Calculations on Ba on Si's site in 4H-SiC (space group P63mc) (4H polytype, quasi-cubic (k) Si site, charge -2) with PBEsol (partly with r2SCAN force constants) + T-matrix (remark: not checked against measurements; the defect's scattering is probably a little low; a weak resonance can come from the cell's size; from a small supercell, whose images affect the defect strongly) yield a resonance frequency for phonon scattering of 2.8 THz.